Simulation summary

amorphous Y2O3, interstitial C, mean over sites / DFT (r2SCAN) (remark: the same calculation in HSE06 failed its lab check; a learned potential made the glass) / (-2/-3) triple acceptor level above the valence band 3.33 eV / (-3/-4) transition level above the valence band 3.13 eV / (+4/+2) transition level above the valence band 1.79 eV / (+2/0) transition level above the valence band 2.87 eV / (+1/-1) transition level above the valence band 2.72 eV / (-2/-4) transition level above the valence band 3.23 eV
amorphous Al0.5N0.5, interstitial Al, mean over sites / DFT (r2SCAN) (remark: the same calculation in HSE06 failed its lab check in oxides; a learned potential made the glass) / (+3/+2) triple donor level above the valence band 1.51 eV / (+2/+1) double donor level above the valence band 1.48 eV / (+3/+1) transition level above the valence band 1.50 eV